DFT (r2SCAN) run on ZrWMo14 (Cmmm) finished: Zr 4d projected DOS at the Fermi level (states/eV per Zr atom) = 0.23, W 5d projected DOS at the Fermi level (states/eV per W atom) = 0.34, Mo 4d projected DOS at the Fermi level (states/eV per Mo atom) = 0.44
r2SCAN+rVV10 run on Tl2AgBr3Cl (Amm2) finished: net magnetization = 0.0 μB/atom
DFT (r2SCAN) run on Zn2ZrF8 (C2/m) finished: elastic constant C44 = 26.4 GPa, elastic constant C55 = 17.4 GPa, elastic constant C66 = 19.4 GPa, elastic constant C15 = -27.3 GPa, elastic constant C25 = -3.3 GPa, elastic constant C35 = -5.9 GPa
DFT (r2SCAN) run on Cu5ZnGa2 (I4/mmm) finished: electron occupation of the 3d subshell per copper atom = 9.7, occupied Cu 3d band centre relative to EF = -3.54 eV, electron occupation of the 3d subshell per zinc atom = 10, occupied Zn 3d band centre relative to EF = -8.02 eV, electron occupation of the 4s subshell per gallium atom = 1.4, occupied Ga 4s band centre relative to EF = -7.29 eV
DFT (r2SCAN) run on Ba3YbRu2O9 (P63/mmc) finished: ΔEf = -2.5 eV/atom
r2SCAN+rVV10 run on Pd(SO4)2 (C2/m) finished: average Bader volume per Pd atom = 12.1 Å3, average Bader volume per S atom = 3.7 Å3, average Bader volume per O atom = 14.8 Å3
r2SCAN+rVV10 run on NaNpH2Cl8 (P-1) finished: bulk modulus B0 = 10 GPa
r2SCAN+U run on Eu2CrSnO6 (Fm-3m) finished: atomic volume = 12 Å³/atom
DFT (r2SCAN) run on La2PdAg3 (Pmm2) finished: density of states at the Fermi energy = 0.78 per eV per atom
DFT (r2SCAN) run on TiPdBi (I4/mmm) finished: average net Bader charge per Ti atom = 1.19 e, average net Bader charge per Pd atom = -0.95 e, average net Bader charge per Bi atom = -0.24 e
r2SCAN+rVV10 run on C18H18Cl2O (P-1) finished: ΔEf = -0.1 eV/atom
r2SCAN+U run on LaCrRuO6 (P-1) finished: theoretical band gap Eg = 0.7 eV
DFT (r2SCAN) run on Y3ScPd4 (Pmmm) finished: CIE L* = 75, CIELAB a* = 6, color parameter b* = 16, CIELAB chroma = 17
r2SCAN shifted to the HSE06 gap run on LiRhTiO4 (Imma) finished: energy at which direct absorption first reaches 1 per micrometre = 2.94 eV, theoretical absorption onset relative to the band gap = 0.18 eV, energy at which direct absorption first reaches 10 per micrometre = 3.37 eV, direct absorption coefficient at 589 nm = 0.00 per μm, theoretical maximum power conversion efficiency of a 0.5 μm thick solar cell from direct absorption = 5.3 %
DFT (r2SCAN) run on LaRuGa4 (Cmcm) finished: intensity reflection coefficient at 450 nm = 57 %, intensity reflection coefficient at 550 nm = 59 %, intensity reflection coefficient at 633 nm = 59 %, intensity reflection coefficient at 650 nm = 58 %
DFT (r2SCAN) run on YRh2P (Cmcm) finished: principal EFG component Vzz at the Y site = -3.35 ×10²¹ V/m², Y quadrupolar asymmetry parameter ηQ = 0.50, principal EFG component Vzz at the P site = -4.11 ×10²¹ V/m², P quadrupolar asymmetry parameter ηQ = 0.01